DFT results

rock-salt tantalum(IV) carbide; PBEsol; electronic density of states near the Fermi level (within about 0.4 eV): 0.311 states/eV per atom
Nb₁₁Os (Immm, orthorhombic), external pressure of 6 GPa; r2SCAN; electronic density of states near the Fermi level (within about 0.4 eV): 1.035 states/eV per atom
Hf₃Pb₄Y₄Zr (C2/m, monoclinic); HISS; electronic density of states near the Fermi level (within about 0.4 eV): 0.832 states/eV per atom
Mo₃S₂Se₆Ti (P3m1, trigonal); LDA; electronic density of states near the Fermi level (within about 0.4 eV): 0.158 states/eV per atom